Computed values

Within DFT-HSE06, Ba2SrMoO6 (space group Fm-3m) is found to have an enthalpy of formation of -2.67 eV atom⁻¹. TlSe-type InGaTe2 was studied in HISS+SOC, where its calculated E_g (direct) equals 0.299 eV. Within PBEsol+U, HfZrCo2As2 (space group P-4m2, tetragonal) (on the lattice of HfZrIr2As2) (remark: without LO-TO splitting) is found to have a top zone-centre optical mode of 199 1/cm. Ag2NiGeS4 (space group I-4, tetragonal) was studied in DFT-HSE06, where its total magnetic moment per atom equals 0.25 Bohr magnetons per atom. SnGe (space group P-3m1, trigonal) (-0.8% biaxial strain in the (0001) plane) was studied in DFT-r2SCAN, where its a-axis lattice constant equals 4.277 Å, its lattice parameter c equals 7.236 Å, its theoretical density equals 5.542 g/cc, its mean distance to the closest neighbouring atom equals 2.616 Å, its min. Sn–1NN distance equals 2.656 Å and its first-shell Sn bond distance (max.) equals 2.742 Å. Ga3NP2 (space group Imm2) was studied in DFT-PBEsol (remark: without LO-TO splitting), where its top zone-centre optical mode equals 577 1/cm. HfZr2Co3Zn3In3 (space group Imm2) (+1% biaxial strain in the (001) plane) was studied in DFT-r2SCAN, where its strain energy per atom equals 1.099 meV per atom and its average in-plane stress (σ_xx + σ_yy)/2 (tensile > 0) equals 1.113 GPa. VPt (space group Pm-3m, cubic) was studied in OFR2, where its DOS near E_F (about ±0.2 eV) equals 1.555 states/eV per atom and its largest local spin magnetic moment μ_spin equals 1.842 μ_B. A15 trimolybdenum silicide (space group Pm-3n, cubic) was studied in DFT-r2SCAN, where its DOS near E_F (about ±0.2 eV) equals 0.470 states/eV per atom. rutile vanadium dioxide (+2% uniaxial strain along [110]) was studied in HSE12s (remark: without LO-TO splitting), where its top zone-centre optical mode equals 833 1/cm. In experiments on unstrained VO2 (low-temperature phase, P21/c), the highest zone-centre phonon is 710 cm⁻¹ (infrared-active, E perpendicular to a_m, infrared spectroscopy). Within DFT-PBEsol, Ca2PtAu3 (space group R-3m, rhombohedral) is found to have a C33 of 194.1 GPa, a C44 of 44.98 GPa, a ħω_p (directional average) of 4.334 eV, a basal-plane Drude plasma energy ħω_p of 4.648 eV, a Drude plasma frequency for light polarized along c of 3.625 eV and an orientationally averaged ρλ figure of merit of 16.21 10⁻¹⁶ Ω m². Within WC, Rb2TeSOF4 (space group Cm, monoclinic) is found to have a calculated band gap of 2.07 eV.